r²SCAN predicts that FeCo4Pd3Pt2 [Pmmm] (remark: doubtful: it includes the strain energy of another functional's geometry) has an energy of mixing from FeCo4Pt5 and FeCo4Pd5 in the Pmmm structure of -2.092 meV/atom.